DFT results

DFT (PBE) run on Mn3Ir, film with its surfaces parallel to the (0001) planes, ~8 Å thick finished: density of states within about 0.2 eV of the Fermi energy = 1.118 states/eV per atom
DFT (PBE) run on PdNiGe2(100) [Pmn2_1], 3.5 Å slab finished: density of states within about 0.2 eV of the Fermi energy = 0.571 states/eV per atom